Calculated properties

YO⁺ formation from gas-phase YOF (e⁻ + YOF → YO⁺ + F + 2e⁻) by ωB97M-V//ωB97X-D3(BJ) (remark: not checked against measurements) → thermochemical threshold energy at 0 K 11.99 eV